HSE06 gives NaV3O6 (P-6) a calculated band gap of 0.0 eV.
r2SCAN+rVV10 predicts that NiScAlS4 (P4/nmm) has a calculated band gap of 0.0 eV.
Measurements on TlInSe2 (I4/mcm) find a band gap of 1.2 eV (indirect). G0W0 with spin-orbit coupling gives tetragonal TlInSe2 (I4/mcm) a calculated band gap of 1.3 eV.
r2SCAN+U gives CoTi2O4 (I41/a) a calculated band gap of 0.6 eV.